First-principles data

According to WC, a (010)-oriented surface of LiMgCl2Br (space group P2_1/m) (9.4 Å slab) (remark: doubtful: it includes the strain energy of another functional's geometry) has an E_surf of 0.32 J/m^2.

According to LDA, a (010)-oriented surface of RbKSe5 (space group Cm) (21.0 Å slab) (remark: doubtful: it includes the strain energy of another functional's geometry) has an E_surf of 0.41 J/m^2.